Calculated properties

Compound & Symmetry & Method & Result \\
\hline
tetragonal Fe$_{4}$Au & I4/m, No. 87 & DFT (r2SCAN) & average Bader volume per Fe atom 11.6 Å3; average Bader volume per Au atom 19.0 Å3 \\
monoclinic Ca(BF$_{4}$)$_{2}$ & C2/m, No. 12 & DFT (r2SCAN) & average Bader volume per Ca atom 12.2 Å3; average Bader volume per B atom 1.0 Å3; average Bader volume per F atom 15.7 Å3 \\
orthorhombic Mn$_{2}$O$_{3}$ & Pbca, No. 61 & r²SCAN+U & average Bader volume per Mn atom 8.4 Å3; average Bader volume per O atom 12.1 Å3 \\
monoclinic Li$_{2}$PbMg$_{3}$O$_{6}$ & C2/m, No. 12 & DFT (r2SCAN) & average Bader volume per Li atom 3.1 Å3; average Bader volume per Pb atom 13.1 Å3; average Bader volume per Mg atom 4.5 Å3; average Bader volume per O atom 14.4 Å3 \\
orthorhombic LiLuMnO$_{3}$ & Cmcm, No. 63 & r²SCAN+U & average Bader volume per Li atom 3.6 Å3; average Bader volume per Lu atom 13.4 Å3; average Bader volume per Mn atom 12.2 Å3; average Bader volume per O atom 19.2 Å3 \\
trigonal SrBiPuO$_{6}$ & P-31c, No. 163 & r²SCAN+U & average Bader volume per Sr atom 18.3 Å3; average Bader volume per Bi atom 18.8 Å3; average Bader volume per Pu atom 13.2 Å3; average Bader volume per O atom 16.4 Å3 \\
tetragonal Zr$_{2}$Pd$_{2}$Cu$_{2}$InAl & P-4m2, No. 115 & DFT (r2SCAN) & average Bader volume per Zr atom 13.8 Å3; average Bader volume per Pd atom 21.6 Å3; average Bader volume per Cu atom 16.0 Å3; average Bader volume per In atom 18.7 Å3; average Bader volume per Al atom 10.4 Å3 \\
tetragonal Ba$_{3}$Zr$_{2}$O$_{6}$ & I4/mmm, No. 139 & DFT (r2SCAN) & average Bader volume per Ba atom 24.6 Å3; average Bader volume per Zr atom 15.0 Å3; average Bader volume per O atom 14.8 Å3 \\